DFT results

According to r2SCAN+rVV10, acetic acid adsorbed on aminated monoclinic HfO2(001), with 3.8 bridging NH2 and 3.8 bridging OH per nm² (molecular adsorption, coverage 0.95 nm⁻²) (remark: the surface is metastable, as it has a lower form; at best metastable, as a reacted form is lower in r2SCAN+rVV10; a bond of the surface opens) has a min. d(O–Hf), adsorbate O to surface Hf of 2.13 Å, a min. d(C–N), adsorbate C to surface N of 1.49 Å, a shortest H-bond length, O-H···O, measured from the adsorbate's H to the acceptor O of 2.07 Å, a largest-magnitude change in C-O bond length on adsorption (signed) of 0.181 Å, a largest change in C–C bond distance upon adsorption of 0.022 Å and a largest-magnitude change in O-H bond length on adsorption (signed) of 0.008 Å.